First-principles data

Within HSE06-D3(BJ)//r2SCAN+rVV10, the reaction Cu(THF)* + THF(g) → Cu(THF)2* at a top Cu atom (originally bonded to 3 Cl) on CuCl (110) (cell area 1.60 nm²) (remark: not checked against measurements; a state may be metastable; the whole slab distorted, so it may not be the real surface) is found to have a reaction energy of ligand uptake of -0.32 eV.